Calculated properties

Formula & Symmetry & System & Method & Remark & Result \\
\hline
BaSc$_2$Ni$_9$ & R-3m & - & SevenNet-l3i5 (machine-learned potential) & - & c$_{44}$ 50.86 GPa; ν (Hill average) 0.348 \\
UPS & P4/nmm & (100) surface, slab thickness = 14.8 Å & HSE06 & - & near-Fermi-level density of states (DOS, window half-width ≈ 0.2 eV) 0.172 states/eV per atom; spin polarisation near the Fermi level 31.97 %; largest atomic spin magnetic moment 2.282 μB \\
Hf$_5$TaC$_2$ & P3m1 & neutral oxygen interstitial, 32 atoms per supercell & PBEsol & - & near-Fermi-level density of states (DOS, window half-width ≈ 0.4 eV) 0.652 states/eV per atom \\
Ca$_3$MgLa$_2$Pt$_4$ & C222 & - & HSE06 & - & calculated VBM–CBM gap 0.00 eV \\
YCuP & P6$_3$/mmc & neutral copper-on-phosphorus antisite, 24 atoms per supercell & r2SCAN & - & avg. 1NN radial relaxation around the defect (+ outward, − inward) 0.064 angstrom; maximum atomic displacement in the host lattice 0.064 angstrom \\
InGa3P3As & R3m & (11-20) surface, 9.9 Å film & HSE06 & - & average nearest-neighbour interatomic distance 2.392 angstrom; slab thickness d between the centres of the outermost atoms 9.121 angstrom; shortest nearest-neighbor distance 2.315 angstrom \\
Sn$_5$BiSe$_6$ & C2/m & (010) surface, slab thickness = 6.2 Å & LDA & doubtful & near-Fermi-level density of states (DOS, window half-width ≈ 0.2 eV) 0.251 states/eV per atom \\
Sc$_3$PtNi$_2$ & P4/mmm & - & BEEF-vdW & - & near-Fermi-level density of states (DOS, window half-width ≈ 0.2 eV) 0.625 states/eV per atom \\